Computed values

r²SCAN run on forsterite (Mg2SiO4) (Pnma), +0.75% uniaxial strain along [100] finished: hole effective mass (harmonic mean over directions) = 2.178 m0, E_strained − E_unstrained = 0.256 meV per atom, uniaxial stress (+ tensile, − compressive) = 1.349 GPa